compound  space group  functional  result
TiCoNiIn  No. 216  DFT (r2SCAN)  permittivity at 633 nm (ε1) 3.4; permittivity at 633 nm (ε2) 24
K3Co2F7  No. 5  r2SCAN+U  net moment 0.00 μB/atom
Na2VCl6  No. 14  r2SCAN+U  nearest neighbours (V–Cl) 2.30 Å; nearest neighbours (Na–Cl) 2.80 Å
trigonal LaSc3(BO3)4  -  DFT (r2SCAN)  electron density of states mass 11 m_e; effective density of conduction states at 300 K 9.7e+20 per cm³; distance to the next conduction band 0.01 eV; hole mass 4.2 m_e; hole density of states mass 6.4 m_e; effective density of valence states at 300 K 4.1e+20 per cm³
Sc8As3Se4  C2/m  DFT (r2SCAN)  elastic constant (C44) 42.1 GPa; elastic constant (C55) 41.2 GPa; elastic constant (C66) 39.6 GPa; elastic constant (C15) 0.8 GPa; elastic constant (C25) 1.0 GPa; elastic constant (C35) 0.9 GPa
PdCuSn  No. 107  DFT (r2SCAN)  resistivity times mean free path along worst axis 10.5 ×10⁻¹⁶ Ω m²
α-TeI  P-1  r2SCAN+rVV10  electrons per atom (filled shells, Te 5s) 1.9; band centre from the valence band top (filled shells, Te 5s) -11.08 eV; electrons per atom (filled shells, Te 5p) 3.8; band centre from the valence band top (filled shells, Te 5p) -2.91 eV; electrons per atom (filled shells, I 5p) 5.2; band centre from the valence band top (filled shells, I 5p) -1.95 eV
LiGaSi2O6 clinopyroxene  No. 15  DFT (r2SCAN)  hole mass (along c) 2.9 m_e; hole mass (along b) 3.2 m_e; hole mass (normal to the bc plane) 28 m_e
Ca2Pt2Si  Fdd2  DFT (r2SCAN)  mean Bader basin volume (Ca) 14.0 Å³; mean Bader basin volume (Pt) 29.1 Å³; mean Bader basin volume (Si) 18.6 Å³
ScInW2O8  No. 164  r2SCAN+U  nearest neighbours (W–O) 1.74 Å; nearest neighbours (Sc–O) 2.09 Å; nearest neighbours (In–O) 2.93 Å
ZnInAlS4  No. 82  DFT (r2SCAN)  calculated least direct gap 2.69 eV
Pd3Zn4  No. 71  DFT (r2SCAN)  states at the Fermi level 0.23 per eV per atom